DFT results

We ran PBE on Si-site Ga (next to 4 Si) in ordered Si$_{0.5}$Ge$_{0.5}$ in No. 160 (1/16 substitution) (remark: doubtful) and found that its average distance from the dopant site to its 4 nearest neighbors is 2.415 Å. When Ag-site Pb in Ag1 As2 La1 Zn1 in No. 156 (1/6 substitution) is calculated with PBEsol, the average distance from the dopant site to its 4 nearest neighbors is 2.867 Å and the volume change per atom is 2.864 %. When Ti-site Sn (site 2 of 2) in H3 Ti2 Zr1 in No. 6 (1/8 substitution) is calculated with PBE, the average distance from the dopant site to its 4 nearest neighbors is 2.990 Å and the volume change per atom is -1.852 %. We ran PBEsol on Ga substituting for Si (site 5 of 5) in SnGeSi14 in P-42m (1 in 28) (remark: doubtful) and found that its average distance from the dopant site to its 4 nearest neighbors is 2.431 Å. We ran PBE on Si substituting for N (site 4 of 4) in Hf3Zr3N4O6 in Cm (1 in 8) (remark: doubtful: a label or description may not fit the structure that was computed) and found that its average distance from the dopant site to its 4 nearest neighbors is 2.531 Å. We ran PBEsol on C-site Sn in C1 Si2 in No. 164 (1/8 substitution) and found that its average distance from the dopant site to its 4 nearest neighbors is 2.936 Å and its volume change per atom is 18.11 %. When Pb substituting for Cu in chalcopyrite CuGaSe2 in I-42d (under -1.6% of biaxial strain in the (001) plane, 1 in 8) is calculated with PBEsol, the average distance from the dopant site to its 4 nearest neighbors is 2.868 Å and the volume change per atom is 3.120 %. When Te substituting for I in Cu3AgI4 in P-43m (6.25% Te) is calculated with PBEsol (remark: doubtful), the average distance from the dopant site to its 4 nearest neighbors is 2.530 Å. When Al-site Hg in Al2 As1 O8 P1 in No. 82 (1/4 substitution) is calculated with PBEsol, the average distance from the dopant site to its 4 nearest neighbors is 2.145 Å and the volume change per atom is 1.705 %. When Se-site Sb in Fe1 Se1 in No. 129 (x_Sb = 25%) is calculated with rev-vdW-DF2, the average distance from the dopant site to its 4 nearest neighbors is 2.527 Å. When Si-site Al in ordered Sn$_{0.5}$Si$_{0.5}$O$_2$ in No. 7 (1/4 substitution) is calculated with LDA, the average distance from the dopant site to its 4 nearest neighbors is 1.793 Å and the volume change per atom is -1.463 %. We ran PBE on P-site S in Al2 N1 P1 in No. 160 (x_S = 25%) (remark: doubtful: the k-mesh, or the interpolation on it, may be too coarse) and found that its average distance from the dopant site to its 4 nearest neighbors is 2.363 Å. When Br-site Te (next to 4 Cu) in Ag1 Br2 Cl2 Cu3 in No. 6 (x_Te = 25%) is calculated with PBEsol (remark: doubtful), the average distance from the dopant site to its 4 nearest neighbors is 2.449 Å. We ran PBEsol on Si-site Bi (site 3 of 4) in O2 Si1 in No. 1 (x_Bi = 12.5%) and found that its average distance from the dopant site to its 4 nearest neighbors is 2.112 Å and its volume change per atom is 0.826 %. When Ga substituting for Cd (site 3 of 3) in Cd3ZnS2Se2 in Pm (1 in 12) is calculated with PBE (remark: doubtful), the average distance from the dopant site to its 4 nearest neighbors is 2.502 Å. When Cd-site Sb (site 5 of 5) in Cd5 Hg1 Se8 Zn2 in No. 156 (x_Sb = 20%) is calculated with PBE, the average distance from the dopant site to its 4 nearest neighbors is 2.944 Å and the volume change per atom is 0.772 %. When O-site Cl (4-fold site) in monoclinic ZrO$_2$ (1/16 substitution) is calculated with PBE, the average distance from the dopant site to its 4 nearest neighbors is 2.592 Å and the volume change per atom is 3.836 %. When Se-site Cl in Ba1 Cu2 Se2 in No. 139 (1/10 substitution) is calculated with PBE, the average distance from the dopant site to its 4 nearest neighbors is 3.242 Å and the volume change per atom is 4.310 %. We ran PBEsol on P-site Ge in β-Mg$_2$P$_2$O$_7$ in No. 12 (x_Ge = 25%) (remark: doubtful) and found that its average distance from the dopant site to its 4 nearest neighbors is 1.768 Å. We ran PBEsol on Bi substituting for Sc in ScTaH2 in Pmmm (under -0.75% of biaxial strain in the (001) plane ({001} on the underlying tetragonal axes), 12.5% Bi) and found that its average distance from the dopant site to its 4 nearest neighbors is 2.861 Å and its volume change per atom is 1.201 %. When Hf-site Ag in Hf2 O6 Ti1 in No. 21 (x_Ag = 25%) is calculated with PBEsol, the average distance from the dopant site to its 4 nearest neighbors is 1.938 Å and the volume change per atom is -10.46 %. We ran PBEsol on Cd-site Ga in zincblende CdS (1/16 substitution) (remark: doubtful) and found that its average distance from the dopant site to its 4 nearest neighbors is 2.332 Å. When As-site Se (next to 3 B and 1 Ga) in As3 B1 Ga1 In1 in No. 156 (1/12 substitution) is calculated with PBE, the average distance from the dopant site to its 4 nearest neighbors is 2.808 Å and the volume change per atom is 5.863 %. When Cd substituting for Ga (4-fold site) in SrGa4 in I4/mmm (12.5% Cd) is calculated with PBEsol (remark: doubtful), the average distance from the dopant site to its 4 nearest neighbors is 2.692 Å and the volume change per atom is 2.344 %. We ran PBEsol on Si-site Ga (site 3 of 3) in ordered Si$_{0.875}$Ge$_{0.125}$ in No. 111 (+2.4% (001) epitaxial strain, dopant fraction 1/28) (remark: doubtful) and found that its average distance from the dopant site to its 4 nearest neighbors is 2.415 Å. When Cd-site Sb in ordered Cd$_{0.5}$Zn$_{0.5}$S in No. 36 (25% Sb-doped, at a (10$\bar{1}$0) biaxial strain of -2% (ordered structure's axes)) is calculated with PBEsol, the average distance from the dopant site to its 4 nearest neighbors is 2.746 Å and the volume change per atom is 0.492 %. We ran PBEsol on Si-site Ga (site 1 of 7) in ordered Sn$_{0.125}$Si$_{0.875}$ in No. 8 (x_Ga = 7.14%) (remark: doubtful) and found that its average distance from the dopant site to its 4 nearest neighbors is 2.457 Å. We ran PBEsol on As-site Ge in cristobalite-type BAsO$_4$ in No. 82 (1/5 substitution) (remark: doubtful) and found that its average distance from the dopant site to its 4 nearest neighbors is 1.754 Å. We ran PBEsol on W substituting for V in GaVC2 in R3m (1 in 7) and found that its average distance from the dopant site to its 4 nearest neighbors is 1.970 Å and its volume change per atom is 1.000 %. We ran r2SCAN on Zn-site Mg in ordered Cd$_{0.5}$Zn$_{0.5}$O in No. 156 (x_Mg = 11.1%) (remark: doubtful) and found that its average distance from the dopant site to its 4 nearest neighbors is 2.007 Å. When Pb substituting for Ga in InGaSSe in P-6m2 (25% Pb) is calculated with rVV10, the average distance from the dopant site to its 4 nearest neighbors is 2.933 Å and the volume change per atom is 2.957 %. When Nb-site Sb in Nb1 O1 in No. 221 (x_Sb = 16.7%) is calculated with PBE, the average distance from the dopant site to its 4 nearest neighbors is 2.526 Å and the volume change per atom is 8.574 %.